First-principles data

W2TiVO8 (Cmmm), (010) surface, 3.4 Å film | GGA-PBE (remark: doubtful) | mean distance to the nearest neighbour 1.931 Å | distance between the film's outermost nuclei 2.602 Å | shortest distance between two atoms 1.927 Å
InAlO3 (C2/m) | GGA-PBEsol | mean electron mass 0.29 electron masses
LiYAlSi2 (Imm2), neutral Al vacancy, 35-atom cell | GGA-PBE | mean outward shift of the defect site's first shell of neighbours -0.062 Å | largest shift of a host atom 0.087 Å
monoclinic Y2Sc3AlN6 (C2/m, No. 12), neutral N self-interstitial, 36-atom supercell | r²SCAN (remark: doubtful) | net spin moment of the cell 1 μB | largest spin moment on one atom 0.174 μB
monoclinic Hg3S2Se(010) surface (Cm, No. 8), slab thickness = 12.6 Å | HSE | ionization potential 5.89 eV
Bi4Sb2S9, isolated sheet | GGA-PBEsol | mean electron mass 0.15 electron masses
monoclinic Fe3Co2Pt (P2/m, No. 10), Ni at the Co position (14-fold site), dopant: Ni, 25% | GGA-PBE | lattice constant a 6.342 Å | lattice constant b 2.739 Å | lattice constant c 8.616 Å | mean distance from the doped site to its 14 nearest neighbours 2.697 Å | change in volume per atom -0.689 %
monoclinic GdYBr6 (C2, No. 5), isolated sheet, 2 monolayers | PBE+D3(BJ) | mean distance to the nearest neighbour 2.801 Å | height between the outermost atoms 9.626 Å | mean spacing of the layers 6.399 Å